{"compound": "Ca3Sr3SiS8", "space_group": "R-3m, no. 166", "method": "SevenNet-0 (machine-learned potential)", "ΔE_f [eV per atom]": -1.8}
{"compound": "NbMo2Sb", "space_group": "P42/mmc, no. 131", "method": "SOGGA11", "mean density of states in a window of roughly ±0.2 eV centred on E_F [states/eV per atom]": 0.544}
{"compound": "Al3Ag4", "space_group": "Immm, no. 71", "method": "DFT-PBEsol", "atomic volume [Å³/atom]": 16}
{"compound": "ZnSr2Se2F2", "space_group": "P-4m2, no. 115", "method": "G0W0+BSE", "refractive index n at 589 nm with electron-hole interaction": 2.236}